First-principles data

Calculations on the C_N-Mg_B complex in c-boron nitride (q = 0, C3v) with DFT (r2SCAN) yield an interatomic distance d_C–B from the defect C, averaged over 3 adjacent B atoms of 1.545 Å and a total spin magnetic moment of 0 μB.